formula, symmetry, case, method, theoretical band-gap energy [eV]
TaNbW2As8, Cm, ε_biax = -3% in the (100) plane, DFT (r2SCAN), 0.00